Calculated properties

When a surface W atom (bonded to H and 10 W, and to Si of the adsorbate; level with the adsorbate-free surface's top heavy atom; one of 2 alike) beside reacted SiH3Cl (split into SiH3 (on W) and Cl (on W)) on pristine tungsten (110) substrate (at a coverage of 0.88/nm²) is calculated with r2SCAN ΔSCF on r2SCAN+rVV10 geometries (remark: its lab check passed, but had no case like this; other products may be lower), the W 4f7/2 binding energy (referenced to the Fermi level, calibrated to one measured line) is 31.05 eV, the W 4f7/2 BE shift from the substrate signal is -0.34 eV, the ΔBE_initial(W 4f7/2) vs. substrate peak is -0.26 eV and the final-state contribution to the W 4f7/2 core-level shift relative to the substrate peak is -0.08 eV.